ordered In₀.₈₇₅Al₀.₁₂₅P (F-43m)
functional: r2SCAN
electronic permittivity by r2SCAN: 9.20

HfNb2C2 (Immm), (001) surface
functional: r2SCAN+rVV10
work function: 2.87 eV